Calculated properties

r2SCAN predicts that an O atom (neighbours Ga at 1.82 Å (which has 3 O), Zn at 1.89 Å (4 O), Zn at 1.97 Å (4 O); 3.32 Å from the defect) at an O vacancy (charge +1; the missing O was bonded to 2 In and 1 Ga; nearest metals In at 2.0 Å, Ga at 2.0 Å, In at 2.7 Å, Ga at 2.9 Å and Zn at 3.3 Å) in amorphous InGaZnO4 of low density (5.53 g/cm³) (remark: not checked against measurements; a learned potential made the glass; this form is never the stable one in HSE06) has an isotropic ¹⁷O hyperfine coupling of -35.9 MHz, a principal ¹⁷O hyperfine value (smallest in size) of -22.8 MHz, a principal ¹⁷O hyperfine value (middle in size) of -23.4 MHz and a principal ¹⁷O hyperfine value (largest in size) of -61.6 MHz.